DFT results

GaAs (F-43m), Ge on As's site at the Ga core of the Lomer edge dislocation, Burgers vector 1/2⟨110⟩, line along ⟨110⟩, glide plane (001), core structure: 5/7 ring, one defect per 16.0 Å of line
functional: r²SCAN
remark: the crystal between the cell's cores is strongly sheared
nearest-neighbor distance of Ge in bulk, q = -1: 2.40 Å
Löwdin partial charge of Ge in the bulk for the -1 charge state: -0.16 e